DFT results

formula & space group & system & theory & remark & result \\
\hline
Be2Zn2STe3 & P-4m2 & In substituting for Be, 1 in 8 & DFT (LDA) & doubtful: it includes the strain energy of another functional's geometry & ΔE$_{sub}$ 1.1 eV \\
bandylite (BClCuH$_4$O$_4$) & - & germanium substituting for boron, 1/4 substitution & DFT-r2SCAN & - & cell length a 6.316 Å; length of lattice vector c 5.619 Å; average distance from the impurity site to the 4 nearest atoms 1.751 Å; atomic volume change ΔΩ/Ω$_0$ 5.151 % \\
Li2BaCaP2 & P-3m1 & neutral P vacancy, 54-atom cell, from the pure elements & DFT-r2SCAN & - & formation energy 4.3 eV \\
MoTi$_5$Zn$_4$ & P4/mmm & neutral vacant titanium site (site 3 of 3), supercell size: 40 atoms & HSEsol & - & density of electronic states g(E) within roughly 0.4 eV on either side of the Fermi level 0.579 states/eV per atom \\
Ag$_2$CaGa & R$\bar{3}$m & (10$\bar{1}$0) surface, 5.2 Å slab & DFT (LDA) & - & work function Φ 3.5 eV \\
CaCu$_2$Si & P6$_3$/mmc & (10$\bar{1}$0) surface, 10.5 Å slab & DFT (LDA) & doubtful: it includes the strain energy of another functional's geometry & surface energy σ 1.6 J m-2 \\
W2IrRh & I4/mmm & (100) surface, 5.8 Å film & BLYP & doubtful: it includes the strain energy of another functional's geometry & surface energy σ 2.7 J m-2 \\
Cd$_6$Se$_5$Te & Pm & phosphorus substituting for selenium (site 3 of 5), 1/10 substitution & HSE03 & - & theoretical E$_{gap}$ (HOMO-LUMO) 0.000 eV \\
Pd$_2$Si$_2$Y & I4/mmm & (1 0 0) surface, 6.1 Å slab & MS-PBEl & - & density of electronic states g(E) within roughly 0.2 eV on either side of the Fermi level 0.611 states/eV per atom \\
Pd$_3$Te$_4$ & C2/m & - & rev-vdW-DF2 & doubtful: it includes the strain energy of another functional's geometry & E$_{form}$ -0.3 eV per atom \\
Ru$_2$Si & C2/m & (1 0 0) surface, 19.4 Å slab & DFT-r2SCAN & - & surface energy σ 2.8 J m-2 \\
D019 Mg$_3$Y & P6$_3$/mmc & neutral magnesium self-interstitial, in the magnesium-rich limit, using a cell of 24 atoms & DFT-r2SCAN & - & formation energy 1.5 eV \\